{"compound": "Zn2Ca3Li2P4", "space_group": "C2/m", "method": "r2SCAN+rVV10", "elastic shear modulus [GPa]": 37, "modulus of elasticity [GPa]": 90}
{"compound": "Ta2ReB2", "space_group": "P4/mbm", "method": "Ziman's formula (on r2SCAN's electron-phonon coupling, with PBEsol's spin-orbit correction)", "r2SCAN phonon-limited temperature coefficient of resistivity α at room temperature with any correction for spin-orbit coupling [% per K]": 0.408}